DFT results

Q: What does r²SCAN+rVV10 give for an isolated slab with 8 metal-atom layers built from bulk P42/nmc ZrO2 in the (112) orientation (indexing cell: 3.6 × 3.6 × 5.2 Å, adsorbate: O (as peroxide), coverage per face: 1 O per 37 Å² cell) (remark: not checked against measurements)?
A: The σ_surf along the 5.08 Å cell vector (tension-positive convention) is -0.97 N/m, the in-plane surface stress normal to the 5.08 Å lattice vector (positive = tensile) is 5.82 N/m and the unsigned shear surface stress along the cell's 5.08 Å side is 0.02 N/m.